Calculated properties

1. HfSiO4 (Cmmm), +1.2% biaxial strain in the (001) plane: GW (G₀W₀@PBE) calculated E<sub>gap</sub> 3.6 eV [lab value: unstrained HfSiO4 (amorphous): band gap = 6.0 eV]
2. Li<sub>8</sub>VO<sub>6</sub> (R-3), +2.25% biaxial strain parallel to (0001), zero out-of-plane strain: DFT-PBE magnetization M 0.1 μB per atom